* Ba2PdAg in P4/mmm: DFT (r2SCAN) number of electrons in occupied 5p states per Ba atom 6.0, EF-referenced center of mass of the occupied Ba 5p partial DOS -14.21 eV, number of electrons in occupied 4d states per Pd atom 9.7, EF-referenced center of mass of the occupied Pd 4d partial DOS -2.62 eV, number of electrons in occupied 4d states per Ag atom 9.9, EF-referenced center of mass of the occupied Ag 4d partial DOS -4.95 eV
* Bi14MoO24 in I4/m: DFT (r2SCAN) number of electrons in occupied 6s states per Bi atom 1.7, occupied Bi 6s band centre relative to the VBM -7.99 eV, number of electrons in occupied 6p states per Bi atom 1.4, occupied Bi 6p band centre relative to the VBM -3.30 eV, number of electrons in occupied 4d states per Mo atom 3.7, occupied Mo 4d band centre relative to the VBM -4.01 eV
* MoPt6Ga in P4/mmm: DFT (r2SCAN) number of electrons in occupied 4d states per Mo atom 5.0, EF-referenced center of mass of the occupied Mo 4d partial DOS -3.66 eV, number of electrons in occupied 5d states per Pt atom 8.9, EF-referenced center of mass of the occupied Pt 5d partial DOS -3.93 eV, number of electrons in occupied 4s states per Ga atom 1.3, EF-referenced center of mass of the occupied Ga 4s partial DOS -7.44 eV
* La2InGaSe5 in Cmc21: r²SCAN+rVV10 number of electrons in occupied 5d states per La atom 1.8, number of electrons in occupied 4f states per La atom 0.2, occupied La 4f band centre relative to the VBM -2.01 eV, number of electrons in occupied 5s states per In atom 1.8, occupied In 5s band centre relative to the VBM -2.84 eV, number of electrons in occupied 5p states per In atom 1.0
* K2RhPu3O12 in P1: r²SCAN+U number of electrons in occupied 5f states per Pu atom 4.8, occupied Pu 5f band centre relative to the VBM -2.53 eV, number of electrons in occupied 2p states per O atom 4.5, occupied O 2p band centre relative to the VBM -3.33 eV
* RbVO(SO4)2 in P212121: DFT (r2SCAN) number of electrons in occupied 4p states per Rb atom 6.0, occupied Rb 4p band centre relative to the VBM -7.75 eV, number of electrons in occupied 3d states per V atom 2.9, occupied V 3d band centre relative to the VBM -3.63 eV, number of electrons in occupied 3p states per S atom 1.2, occupied S 3p band centre relative to the VBM -5.93 eV
* YInSi in Cmcm: DFT (r2SCAN) number of electrons in occupied 4d states per Y atom 2.2, EF-referenced center of mass of the occupied Y 4d partial DOS -2.41 eV, number of electrons in occupied 5s states per In atom 1.2, EF-referenced center of mass of the occupied In 5s partial DOS -5.23 eV, number of electrons in occupied 5p states per In atom 2.0, EF-referenced center of mass of the occupied In 5p partial DOS -3.04 eV
* PbPtI6 in C2/m: r²SCAN+rVV10 number of electrons in occupied 6s states per Pb atom 2.0, occupied Pb 6s band centre relative to the VBM -7.24 eV, number of electrons in occupied 6p states per Pb atom 1.6, number of electrons in occupied 5d states per Pt atom 8.5, occupied Pt 5d band centre relative to the VBM -3.72 eV, number of electrons in occupied 5p states per I atom 5.1
* Y3AgIn3Ge2 in P-62m: DFT (r2SCAN) number of electrons in occupied 4d states per Y atom 2.1, EF-referenced center of mass of the occupied Y 4d partial DOS -2.43 eV, number of electrons in occupied 4d states per Ag atom 9.7, EF-referenced center of mass of the occupied Ag 4d partial DOS -5.87 eV, number of electrons in occupied 5s states per In atom 1.1, EF-referenced center of mass of the occupied In 5s partial DOS -6.14 eV
* Na3NiSiO4(CO3) in P21/m: r²SCAN+U number of electrons in occupied 2p states per O atom 5.0, occupied O 2p band centre relative to the VBM -2.88 eV
* Cu2Au8Zn3 in Cmmm: DFT (r2SCAN) number of electrons in occupied 3d states per Cu atom 9.8, EF-referenced center of mass of the occupied Cu 3d partial DOS -2.54 eV, number of electrons in occupied 5d states per Au atom 9.8, EF-referenced center of mass of the occupied Au 5d partial DOS -4.63 eV, number of electrons in occupied 3d states per Zn atom 10, EF-referenced center of mass of the occupied Zn 3d partial DOS -7.79 eV
* La2CuTi3O10 in I-4m2: r²SCAN+U number of electrons in occupied 3d states per Ti atom 1.9, occupied Ti 3d band centre relative to the VBM -3.14 eV, number of electrons in occupied 2p states per O atom 4.9, occupied O 2p band centre relative to the VBM -2.19 eV
* Ti4Ta2Si3C3 in C2/c: DFT (r2SCAN) number of electrons in occupied 2p states per C atom 3.3, EF-referenced center of mass of the occupied C 2p partial DOS -4.19 eV
* YIn8 in I4/mmm: DFT (r2SCAN) number of electrons in occupied 4d states per Y atom 2.2, EF-referenced center of mass of the occupied Y 4d partial DOS -2.35 eV, number of electrons in occupied 5s states per In atom 1.2, EF-referenced center of mass of the occupied In 5s partial DOS -4.89 eV, number of electrons in occupied 5p states per In atom 1.8, EF-referenced center of mass of the occupied In 5p partial DOS -3.55 eV
* BaTa(PO4)2 in C2/m: DFT (r2SCAN) number of electrons in occupied 5p states per Ba atom 6.0, occupied Ba 5p band centre relative to the VBM -13.92 eV, number of electrons in occupied 5d states per Ta atom 2.5, occupied Ta 5d band centre relative to the VBM -5.29 eV, number of electrons in occupied 3p states per P atom 1.0, occupied P 3p band centre relative to the VBM -8.70 eV
* BaMnFeF7 in C2/c: r²SCAN+U number of electrons in occupied 5p states per Ba atom 6.0, occupied Ba 5p band centre relative to the VBM -11.23 eV, number of electrons in occupied 3d states per Mn atom 5.1, occupied Mn 3d band centre relative to the VBM -2.06 eV, number of electrons in occupied 3d states per Fe atom 5.5, occupied Fe 3d band centre relative to the VBM -7.09 eV
* As8Te9 in R-3m: r²SCAN+rVV10 number of electrons in occupied 5p states per Te atom 4.1, EF-referenced center of mass of the occupied Te 5p partial DOS -3.22 eV
* SrLaFe2O6 in R32: r²SCAN+U number of electrons in occupied 2p states per O atom 5.1, EF-referenced center of mass of the occupied O 2p partial DOS -3.15 eV
* Li2PaSn3Se6 in C2/m: r²SCAN+rVV10 number of electrons in occupied 4p states per Se atom 4.6, occupied Se 4p band centre relative to the VBM -3.41 eV
* K2MgU2Se6 in C2/m: r²SCAN+rVV10 number of electrons in occupied 3p states per K atom 6.0, EF-referenced center of mass of the occupied K 3p partial DOS -14.40 eV, number of electrons in occupied 6d states per U atom 2.4, number of electrons in occupied 5f states per U atom 2.9, EF-referenced center of mass of the occupied U 5f partial DOS -1.06 eV, number of electrons in occupied 4p states per Se atom 4.7
* EuV2Al20 in Fd-3m: DFT (r2SCAN) number of electrons in occupied 3p states per Al atom 2.1, EF-referenced center of mass of the occupied Al 3p partial DOS -4.29 eV
* ordered Mg0.5Cd0.5Te in Amm2: r²SCAN+rVV10 number of electrons in occupied 4d states per Cd atom 10, occupied Cd 4d band centre relative to the VBM -8.24 eV, number of electrons in occupied 5s states per Te atom 1.9, occupied Te 5s band centre relative to the VBM -10.47 eV, number of electrons in occupied 5p states per Te atom 5.1, occupied Te 5p band centre relative to the VBM -1.77 eV
* Hf5MoFe4 in P4/mmm: DFT (r2SCAN) number of electrons in occupied 5d states per Hf atom 3.1, EF-referenced center of mass of the occupied Hf 5d partial DOS -2.11 eV, number of electrons in occupied 4d states per Mo atom 5.4, EF-referenced center of mass of the occupied Mo 4d partial DOS -1.68 eV, number of electrons in occupied 3d states per Fe atom 6.9, EF-referenced center of mass of the occupied Fe 3d partial DOS -1.49 eV
* Nb3Ni5Sb5 in C2: DFT (r2SCAN) number of electrons in occupied 4d states per Nb atom 4.4, occupied Nb 4d band centre relative to the VBM -2.66 eV, number of electrons in occupied 3d states per Ni atom 8.8, occupied Ni 3d band centre relative to the VBM -2.32 eV, number of electrons in occupied 5s states per Sb atom 1.6, occupied Sb 5s band centre relative to the VBM -9.81 eV
* Sc2AsTe in R-3m: DFT (r2SCAN) number of electrons in occupied 3d states per Sc atom 1.9, EF-referenced center of mass of the occupied Sc 3d partial DOS -2.93 eV, number of electrons in occupied 4s states per As atom 1.6, EF-referenced center of mass of the occupied As 4s partial DOS -11.57 eV, number of electrons in occupied 4p states per As atom 4.1, EF-referenced center of mass of the occupied As 4p partial DOS -3.50 eV
* K2MgMnCl6 in R-3m: r²SCAN+U+rVV10 number of electrons in occupied 3p states per K atom 6.0, occupied K 3p band centre relative to the VBM -12.61 eV, number of electrons in occupied 3d states per Mn atom 5.2, occupied Mn 3d band centre relative to the VBM -2.85 eV, number of electrons in occupied 3p states per Cl atom 5.7, occupied Cl 3p band centre relative to the VBM -2.36 eV
* MoRh4Pt4 in I4/mmm: DFT (r2SCAN) number of electrons in occupied 4d states per Mo atom 5.0, EF-referenced center of mass of the occupied Mo 4d partial DOS -3.67 eV, number of electrons in occupied 4d states per Rh atom 8.2, EF-referenced center of mass of the occupied Rh 4d partial DOS -2.87 eV, number of electrons in occupied 5d states per Pt atom 8.8, EF-referenced center of mass of the occupied Pt 5d partial DOS -4.08 eV
* KInP2O7 in P21/c: DFT (r2SCAN) number of electrons in occupied 3p states per P atom 1.1, occupied P 3p band centre relative to the VBM -5.04 eV, number of electrons in occupied 2p states per O atom 5.0, occupied O 2p band centre relative to the VBM -2.63 eV
* ScPd2Sn2 in Pmmn: DFT (r2SCAN) number of electrons in occupied 5p states per Sn atom 2.8, EF-referenced center of mass of the occupied Sn 5p partial DOS -3.34 eV
* Ca2LaYTe4 in P2/m: r²SCAN+rVV10 number of electrons in occupied 5p states per Te atom 4.9, EF-referenced center of mass of the occupied Te 5p partial DOS -4.07 eV
* WTe3SeBr in P-1: r²SCAN+rVV10 number of electrons in occupied 5d states per W atom 5.1, occupied W 5d band centre relative to the VBM -2.65 eV, number of electrons in occupied 5s states per Te atom 1.9, occupied Te 5s band centre relative to the VBM -11.19 eV, number of electrons in occupied 5p states per Te atom 3.9, occupied Te 5p band centre relative to the VBM -3.17 eV
* cesium sulphate in Pnma: DFT (r2SCAN) number of electrons in occupied 5p states per Cs atom 6.0, occupied Cs 5p band centre relative to the VBM -6.19 eV, number of electrons in occupied 3p states per S atom 1.2, occupied S 3p band centre relative to the VBM -5.52 eV, number of electrons in occupied 2p states per O atom 5.0, occupied O 2p band centre relative to the VBM -2.29 eV